Simulation summary

1. SrAu2Sn2 (P4/nmm), (100) surface, 9.3 Å film: PBEsol (remark: doubtful) average DOS within approximately ±0.2 eV of the Fermi level 0.527 states/eV per atom
2. BaTeSe (Imm2): HISS average DOS within approximately ±0.2 eV of the Fermi level 0.184 states/eV per atom
3. MoRh (P4/mmm): MS0 average DOS within approximately ±0.2 eV of the Fermi level 0.480 states/eV per atom, average Fermi velocity 7.630 10⁵ m/s
4. Hf2Pd2Au (Cmcm), (110) surface, 9.3 Å film: HSE06 average DOS within approximately ±0.2 eV of the Fermi level 0.364 states/eV per atom
5. Pd<sub>2</sub>AgGa(110) surface (P4/mmm), 4.1-Å-thick slab: mBEEF (remark: doubtful) average DOS within approximately ±0.2 eV of the Fermi level 0.489 states/eV per atom
6. Ca<sub>2</sub>AuGa(110) surface (P4/mmm), 5.0-Å-thick slab: r2SCAN (remark: doubtful) average DOS within approximately ±0.2 eV of the Fermi level 0.456 states/eV per atom
7. Ir<sub>2</sub>NiGe<sub>4</sub>, (001) film, approximately 11 Å thick, indexed in the ordered unit cell, with Ru on the outermost Ir sites: PBEsol average DOS within approximately ±0.2 eV of the Fermi level 0.618 states/eV per atom
8. PtSn2 (P21/c), (010) surface, 13.1 Å film: HISS average DOS within approximately ±0.2 eV of the Fermi level 0.308 states/eV per atom
9. Sc3Hf2ZrN6 (C2/m), (010) surface, 4.8 Å film: HSEsol average DOS within approximately ±0.2 eV of the Fermi level 0.366 states/eV per atom
10. Zr<sub>2</sub>C (R-3m): r2SCAN average DOS within approximately ±0.2 eV of the Fermi level 0.556 states/eV per atom, average Fermi velocity 3.923 10⁵ m/s
11. NdAgSn (P6<sub>3</sub>mc): MS1 average DOS within approximately ±0.2 eV of the Fermi level 1.899 states/eV per atom, DOS spin polarization near E<sub>F</sub> 79.60 %, largest local spin magnetic moment μ<sub>spin</sub> 2.931 μB
12. HfCo6Zn5, (010) film, about 12 Å thick ({110} on the underlying cubic axes), with Li for the outermost Zn: HSE06 average DOS within approximately ±0.2 eV of the Fermi level 0.258 states/eV per atom, DOS spin polarization near E<sub>F</sub> 20.83 %, largest local spin magnetic moment μ<sub>spin</sub> 1.903 μB
13. Fe3C-type Pt<sub>3</sub>Si(100) surface, 13.8-Å-thick slab: r²SCAN+rVV10 average DOS within approximately ±0.2 eV of the Fermi level 0.396 states/eV per atom
14. monoclinic Ta2ReS5Se (Cm), 2D sheet, 1L nanosheet: rVV10 average DOS within approximately ±0.2 eV of the Fermi level 0.457 states/eV per atom
15. NiCu<sub>2</sub>Sn<sub>4</sub>(001) surface (C2/m), 10.3-Å-thick slab: r2SCAN average DOS within approximately ±0.2 eV of the Fermi level 0.373 states/eV per atom
16. TaCu(101) surface (P4/nmm), 10.4-Å-thick slab: HSE06 average DOS within approximately ±0.2 eV of the Fermi level 0.620 states/eV per atom
17. Mg<sub>3</sub>Au<sub>2</sub>In(110) surface (P4/mmm), 9.4-Å-thick slab: PBEsol average DOS within approximately ±0.2 eV of the Fermi level 0.374 states/eV per atom
18. Rh<sub>3</sub>Cu(11-20) surface (P-6m2), 8.0-Å-thick slab: r2SCAN average DOS within approximately ±0.2 eV of the Fermi level 1.342 states/eV per atom
19. ScPd<sub>7</sub>Ga<sub>2</sub>(100) surface (I4/mmm), 8.0-Å-thick slab: PBEsol average DOS within approximately ±0.2 eV of the Fermi level 0.366 states/eV per atom
20. Ti3CoS6 (R-3), (11-20) surface, 11.5 Å film: PBEsol average DOS within approximately ±0.2 eV of the Fermi level 0.491 states/eV per atom
21. TiV (P4/nmm), (001) surface, 6.4 Å film: TM (remark: doubtful: the cell isn't fully relaxed) average DOS within approximately ±0.2 eV of the Fermi level 1.216 states/eV per atom
22. YRhAu2 (I-4m2): OFR2 average DOS within approximately ±0.2 eV of the Fermi level 0.387 states/eV per atom, average Fermi velocity 5.265 10⁵ m/s
23. NpSi (Cmcm): PBEsol+SOC average DOS within approximately ±0.2 eV of the Fermi level 2.055 states/eV per atom
24. Ge<sub>2</sub>SbTe<sub>4</sub> (C2/m): r2SCAN average DOS within approximately ±0.2 eV of the Fermi level 0.396 states/eV per atom
25. AuCu(001) surface (I4<sub>1</sub>/amd), 12.0-Å-thick slab: r2SCAN (remark: doubtful) average DOS within approximately ±0.2 eV of the Fermi level 0.337 states/eV per atom
26. RhPd<sub>5</sub>(010) surface (Cmmm), 5.8-Å-thick slab: rMS-RPBEl average DOS within approximately ±0.2 eV of the Fermi level 1.966 states/eV per atom
27. Ta<sub>2</sub>Mn<sub>3</sub>Si(10-10) surface (P6<sub>3</sub>/mmc), 4.2-Å-thick slab: PBEsol average DOS within approximately ±0.2 eV of the Fermi level 1.272 states/eV per atom, DOS spin polarization near E<sub>F</sub> -17.00 %, largest local spin magnetic moment μ<sub>spin</sub> 2.853 μB
28. LaNiAs<sub>2</sub>(100) surface (P4/nmm), 4.0-Å-thick slab: HSE06 average DOS within approximately ±0.2 eV of the Fermi level 0.287 states/eV per atom
29. Fe<sub>2</sub>Pd<sub>7</sub> (Fmmm): PBEsol average DOS within approximately ±0.2 eV of the Fermi level 0.794 states/eV per atom, DOS spin polarization near E<sub>F</sub> -47.78 %, modulus of rigidity (Hill average) 71.14 GPa, VRH Young's modulus 190.4 GPa, largest local spin magnetic moment μ<sub>spin</sub> 3.231 μB, Poisson's ratio (Hill) 0.338
30. Ba<sub>2</sub>Ca<sub>3</sub>Ag<sub>2</sub>(001) surface (C2/m), 8.8-Å-thick slab: HSE12s average DOS within approximately ±0.2 eV of the Fermi level 0.724 states/eV per atom
31. Sc<sub>5</sub>SbTe<sub>4</sub> (I4/m): HSE06 average DOS within approximately ±0.2 eV of the Fermi level 0.539 states/eV per atom
32. CoPtCu4 (P-3m1), (10-10) surface, 6.7 Å film: LDA average DOS within approximately ±0.2 eV of the Fermi level 0.750 states/eV per atom, DOS spin polarization near E<sub>F</sub> -42.05 %, largest local spin magnetic moment μ<sub>spin</sub> 1.647 μB